We ran DFT (r2SCAN) on Ta2CuCo3Ni2 (Cmmm) and found that its computed energy gap is 0.00 eV.

When MoWN2 (P-6m2) (at 20 GPa) is calculated with DFT (r2SCAN), the computed energy gap is 0.00 eV.